First-principles data

With ωB97M-V/SMD//B3LYP-D4 with no outer waters, we obtain for [VO2(C2H4NO2)(OH)]- (solvent: water) (distorted trigonal bipyramidal, singlet, ligand bound by 1 amine N and 1 carboxyl O; ligand, in any protonation state: glycinate) a V-O(carboxyl) bond order (Wiberg) of 0.36, a ligand amine N–V Wiberg bond order of 0.35, a Wiberg bond index between vanadium and the oxo oxygen of 1.74 and a Wiberg bond order of the V–hydroxide bond of 0.70.